DFT-r2SCAN run on tantalum(III) nitride (TaN) (Fm-3m, #225), substrate-free layer, 1.1 nm thick, parallel to the (100) plane, 5-layer slab at 300 K, current in the [011] direction (remark: not checked against measurements) finished: ballistic conductance per width = 17.1 G₀/nm, ballistic conductance per cross-sectional area = 1.21 ×10¹⁵ S/m², ratio to the bulk's ballistic conductance per area = 0.732, ratio to the bulk's conductivity (at the same constant relaxation time) = 0.534
PBEsol + non-self-consistent spin-orbit coupling on rescaled r²SCAN geometries run on Al1 Os1 (Pm-3m, #221), substrate-free layer, 1.06 nm thick, parallel to the (110) plane, 5-layer slab at 300 K, current in the [001] direction (remark: not checked against measurements) finished: ballistic conductance per width = 13.8 G₀/nm, ballistic conductance per cross-sectional area = 1.01 ×10¹⁵ S/m², ratio to the bulk's ballistic conductance per area = 0.833, ratio to the bulk's conductivity (at the same constant relaxation time) = 0.589
PBEsol + non-self-consistent spin-orbit coupling on rescaled r²SCAN geometries run on TaAs (I41md), free-standing 0.59 nm thick (001) film, 4 atomic layers, unlike faces with the top one Ta-terminated, with 8.4 H atoms/nm² adsorbed in an ordered layer on the top face, 300 K, current along the less conductive in-plane <100> axis (remark: not checked against measurements; functionals differ widely on its moments; run without spin, though it may be magnetic) finished: ballistic conductance per width (Fermi level shifted by -0.2 eV) = 3.05 G₀/nm, ballistic conductance per width (Fermi level shifted by -0.1 eV) = 3.22 G₀/nm, ballistic conductance per width (Fermi level shifted by +0.1 eV) = 3.16 G₀/nm, ballistic conductance per width (Fermi level shifted by +0.2 eV) = 2.08 G₀/nm
RPBE on rescaled r²SCAN geometries run on titanium (Ti) (P63/mmc, #194), substrate-free layer, 1.78 nm thick, parallel to the (10-11) plane, 16-atomic-layer slab, Ti termination on both sides, each cut 0.37 Å above the adjacent layer, 300 K, current ∥ [1-210] (remark: not checked against measurements; functionals differ widely on its moments) finished: ballistic conductance per width (Fermi level shifted by -0.2 eV) = 12.9 G₀/nm, ballistic conductance per width (Fermi level shifted by -0.1 eV) = 13.5 G₀/nm, ballistic conductance per width (Fermi level shifted by +0.1 eV) = 13.2 G₀/nm, ballistic conductance per width (Fermi level shifted by +0.2 eV) = 14.9 G₀/nm
PBEsol on rescaled r²SCAN geometries run on PdSi (Pnma), free-standing 1.38 nm thick (010) film, 8 atomic layers, 300 K, current along [001] (remark: not checked against measurements) finished: ballistic conductance per width (Fermi level shifted by -0.2 eV) = 4.77 G₀/nm, ballistic conductance per width (Fermi level shifted by -0.1 eV) = 5.34 G₀/nm, ballistic conductance per width (Fermi level shifted by +0.1 eV) = 6.20 G₀/nm, ballistic conductance per width (Fermi level shifted by +0.2 eV) = 6.68 G₀/nm
RPBE on rescaled r²SCAN geometries run on Rh (Fm-3m), free-standing 3.08 nm thick (111) film, 14 atomic layers, with 8 O atoms/nm² adsorbed in an ordered layer on the top face, 300 K, current along [10-1] (remark: not checked against measurements) finished: ballistic conductance per width = 60.3 G₀/nm, ballistic conductance per cross-sectional area = 1.50 ×10¹⁵ S/m², ratio to the bulk's ballistic conductance per area = 0.664, ratio to the bulk's conductivity (at the same constant relaxation time) = 0.469
PBEsol on rescaled r²SCAN geometries run on ditungsten nitride (W2N) (I41/amd, #141), substrate-free layer, 0.21 nm thick, parallel to the (100) plane, conduction along [010] at 300 K, thickness of 1 atomic plane (remark: not checked against measurements) finished: ballistic conductance per width (Fermi level shifted by -0.2 eV) = 2.39 G₀/nm, ballistic conductance per width (Fermi level shifted by -0.1 eV) = 2.19 G₀/nm, ballistic conductance per width (Fermi level shifted by +0.1 eV) = 2.54 G₀/nm, ballistic conductance per width (Fermi level shifted by +0.2 eV) = 2.01 G₀/nm
RPBE on rescaled r²SCAN geometries run on PtAl2 (Fm-3m), free-standing 0.79 nm thick (100) film, 5 atomic layers, both faces Al-terminated, 300 K, current along [011] (remark: not checked against measurements) finished: ballistic conductance per width = 7.94 G₀/nm, ballistic conductance per cross-sectional area = 0.772 ×10¹⁵ S/m², ratio to the bulk's ballistic conductance per area = 0.893, ratio to the bulk's conductivity (at the same constant relaxation time) = 0.837
PBEsol + non-self-consistent spin-orbit coupling on rescaled r²SCAN geometries run on rhenium (Re) (P63/mmc, #194), substrate-free layer, 1.19 nm thick, parallel to the (10-10) plane, 10-atomic-layer slab, Re termination on both sides, each cut 0.80 Å above the adjacent layer, 300 K, current ∥ [0001] (remark: not checked against measurements) finished: ballistic conductance per width (Fermi level shifted by -0.2 eV) = 13.4 G₀/nm, ballistic conductance per width (Fermi level shifted by -0.1 eV) = 13.2 G₀/nm, ballistic conductance per width (Fermi level shifted by +0.1 eV) = 12.3 G₀/nm, ballistic conductance per width (Fermi level shifted by +0.2 eV) = 11.4 G₀/nm
DFT-r2SCAN run on ZrSi2 (Cmcm), free-standing 0.73 nm thick (001) film, 4 atomic layers, 300 K, current along [1-10] (remark: not checked against measurements) finished: ballistic conductance per width = 4.47 G₀/nm, ballistic conductance per cross-sectional area = 0.473 ×10¹⁵ S/m², ratio to the bulk's ballistic conductance per area = 2.09, ratio to the bulk's conductivity (at the same constant relaxation time) = 2.51
DFT-r2SCAN run on Al2 Sc1 (Fd-3m, #227), substrate-free layer, 1.53 nm thick, parallel to the (111) plane, slab of 13 atomic planes cleaved to leave Al 1.64 Å above the underlying Sc plane on each face, conduction along [1-21] at 300 K (remark: not checked against measurements) finished: ballistic conductance per width = 7.76 G₀/nm, ballistic conductance per cross-sectional area = 0.394 ×10¹⁵ S/m², ratio to the bulk's ballistic conductance per area = 0.720, ratio to the bulk's conductivity (at the same constant relaxation time) = 0.623
PBEsol + non-self-consistent spin-orbit coupling on rescaled r²SCAN geometries run on W (Im-3m), free-standing 1.12 nm thick (110) film, 5 atomic layers, with 7 O atoms/nm² adsorbed in an ordered layer on the top face, 300 K, current along [1-1-1] (remark: not checked against measurements) finished: ballistic conductance per width = 11.8 G₀/nm, ballistic conductance per cross-sectional area = 0.821 ×10¹⁵ S/m², ratio to the bulk's ballistic conductance per area = 0.945, ratio to the bulk's conductivity (at the same constant relaxation time) = 0.620, ratio to the clean film's ballistic conductance (along the same crystal direction) = 0.732
PBEsol on rescaled r²SCAN geometries run on RhAl (Pm-3m), free-standing 0.43 nm thick (111) film, 5 atomic layers, both faces Al-terminated, 300 K, current along [10-1] (remark: not checked against measurements) finished: ballistic conductance per width (Fermi level shifted by -0.2 eV) = 6.06 G₀/nm, ballistic conductance per width (Fermi level shifted by -0.1 eV) = 4.45 G₀/nm, ballistic conductance per width (Fermi level shifted by +0.1 eV) = 4.06 G₀/nm, ballistic conductance per width (Fermi level shifted by +0.2 eV) = 3.18 G₀/nm
DFT-r2SCAN run on gold dialuminide (AuAl2) (Fm-3m, #225), substrate-free layer, 0.42 nm thick, parallel to the (110) plane, 2-layer slab at 300 K, current in the [001] direction (remark: not checked against measurements) finished: ballistic conductance per width (Fermi level shifted by -0.2 eV) = 3.95 G₀/nm, ballistic conductance per width (Fermi level shifted by -0.1 eV) = 3.75 G₀/nm, ballistic conductance per width (Fermi level shifted by +0.1 eV) = 3.72 G₀/nm, ballistic conductance per width (Fermi level shifted by +0.2 eV) = 3.99 G₀/nm
DFT-r2SCAN run on Al3Hf (I4/mmm), free-standing 3.05 nm thick (112) film, D022 structure, 13 atomic layers, 300 K, current along [1-10] (remark: not checked against measurements) finished: ballistic conductance per width = 12.0 G₀/nm, ballistic conductance per cross-sectional area = 0.304 ×10¹⁵ S/m², ratio to the bulk's ballistic conductance per area = 0.652, ratio to the bulk's conductivity (at the same constant relaxation time) = 0.409
PBEsol on rescaled r²SCAN geometries run on molybdenum monophosphide (MoP) (P-6m2, #187), substrate-free layer, 0.65 nm thick, parallel to the (11-20) plane, 4-atomic-layer slab, ordered Cl adsorption on the top side at a coverage of 5.6 × 10¹⁴ atoms/cm², conduction along [1-100] at 300 K (remark: not checked against measurements; functionals differ widely on its moments; the adsorbed atoms are so close that they probably repel and overlap) finished: ballistic conductance per width (Fermi level shifted by -0.2 eV) = 2.09 G₀/nm, ballistic conductance per width (Fermi level shifted by -0.1 eV) = 2.82 G₀/nm, ballistic conductance per width (Fermi level shifted by +0.1 eV) = 2.90 G₀/nm, ballistic conductance per width (Fermi level shifted by +0.2 eV) = 4.29 G₀/nm
DFT-r2SCAN run on dinickel silicide (Ni2Si) (Pnma, #62), substrate-free layer, 0.92 nm thick, parallel to the (010) plane, 5-layer slab at 300 K, current in the [100] direction (remark: not checked against measurements) finished: ballistic conductance per width = 7.17 G₀/nm, ballistic conductance per cross-sectional area = 0.601 ×10¹⁵ S/m², ratio to the bulk's ballistic conductance per area = 0.883, ratio to the bulk's conductivity (at the same constant relaxation time) = 0.603
DFT-r2SCAN run on tantalum disilicide (TaSi2) (P6222, #180), substrate-free layer, 0.43 nm thick, parallel to the (10-11) plane, 11 atomic planes, both surfaces truncated at the Si plane 0.67 Å above the next Si plane, current in the [1-210] direction at 300 K (remark: not checked against measurements; magnetic here, unlike the bulk, perhaps spuriously; functionals differ widely on its moments; very sensitive to the Fermi level) finished: ballistic conductance per width = 1.18 G₀/nm, ballistic conductance per cross-sectional area = 0.213 ×10¹⁵ S/m², ratio to the bulk's ballistic conductance per area = 0.572, ratio to the bulk's conductivity (at the same constant relaxation time) = 0.339, share of the ballistic conductance in the majority spin channel = 48 %
DFT-r2SCAN run on hafnium(III) nitride (HfN) (Fm-3m, #225), substrate-free layer, 1.13 nm thick, parallel to the (100) plane, 5-layer slab at 300 K, current in the [001] direction (remark: not checked against measurements) finished: ballistic conductance per width (Fermi level shifted by -0.2 eV) = 13.0 G₀/nm, ballistic conductance per width (Fermi level shifted by -0.1 eV) = 12.9 G₀/nm, ballistic conductance per width (Fermi level shifted by +0.1 eV) = 12.9 G₀/nm, ballistic conductance per width (Fermi level shifted by +0.2 eV) = 13.2 G₀/nm
PBEsol on rescaled r²SCAN geometries run on tantalum heminitride (Ta2N) (P-3m1, #164), substrate-free layer, 3.92 nm thick, parallel to the (0001) plane, slab of 24 atomic planes cleaved to leave Ta 1.26 Å above the underlying N plane on each face, conduction along [11-20] at 300 K (remark: not checked against measurements) finished: ballistic conductance per width (Fermi level shifted by -0.2 eV) = 32.2 G₀/nm, ballistic conductance per width (Fermi level shifted by -0.1 eV) = 27.4 G₀/nm, ballistic conductance per width (Fermi level shifted by +0.1 eV) = 29.5 G₀/nm, ballistic conductance per width (Fermi level shifted by +0.2 eV) = 30.3 G₀/nm
DFT-r2SCAN run on tungsten silicide (WSi2) (I4/mmm, #139), substrate-free layer, 3.12 nm thick, parallel to the (001) plane, slab of 24 atomic planes cleaved to leave Si 1.29 Å above the underlying W plane on each face, conduction along [010] at 300 K (remark: not checked against measurements) finished: ballistic conductance per width (Fermi level shifted by -0.2 eV) = 11.7 G₀/nm, ballistic conductance per width (Fermi level shifted by -0.1 eV) = 8.61 G₀/nm, ballistic conductance per width (Fermi level shifted by +0.1 eV) = 8.34 G₀/nm, ballistic conductance per width (Fermi level shifted by +0.2 eV) = 8.66 G₀/nm
DFT-r2SCAN run on Ag (Fm-3m), free-standing 1.19 nm thick (111) film, 5 atomic layers, with 6.9 H atoms/nm² adsorbed in an ordered layer on the top face, 300 K, current along [1-21] (remark: not checked against measurements; the adsorbed layer is unstable against desorbing as molecules) finished: ballistic conductance per width (Fermi level shifted by -0.2 eV) = 10.7 G₀/nm, ballistic conductance per width (Fermi level shifted by -0.1 eV) = 9.80 G₀/nm, ballistic conductance per width (Fermi level shifted by +0.1 eV) = 9.95 G₀/nm, ballistic conductance per width (Fermi level shifted by +0.2 eV) = 10.1 G₀/nm
PBEsol on rescaled r²SCAN geometries run on titanium monoaluminide (TiAl) (P4/mmm, #123), substrate-free layer, 2.95 nm thick, parallel to the (110) plane, indices referred to the 4-atom cell, 21 layers, both surfaces Al-terminated, 300 K, current along [1-10] (remark: not checked against measurements; functionals differ widely on its moments) finished: ballistic conductance per width (Fermi level shifted by -0.2 eV) = 29.1 G₀/nm, ballistic conductance per width (Fermi level shifted by -0.1 eV) = 29.2 G₀/nm, ballistic conductance per width (Fermi level shifted by +0.1 eV) = 28.3 G₀/nm, ballistic conductance per width (Fermi level shifted by +0.2 eV) = 28.2 G₀/nm
RPBE on rescaled r²SCAN geometries run on titanium disilicide (TiSi2) (Fddd, #70), substrate-free layer, 0.62 nm thick, parallel to the (010) plane, a < b < c, 9 atomic layers thick, both surfaces Si-terminated and cut 0.72 Å above the next Ti layer, ordered F adlayer of 4.9 atoms/nm² on the top surface, transport along [10-1] at 300 K (remark: not checked against measurements) finished: ballistic conductance per width = 1.92 G₀/nm, ballistic conductance per cross-sectional area = 0.238 ×10¹⁵ S/m², ratio to the bulk's ballistic conductance per area = 0.414, ratio to the bulk's conductivity (at the same constant relaxation time) = 0.169, ratio to the clean film's ballistic conductance (along the same crystal direction) = 0.526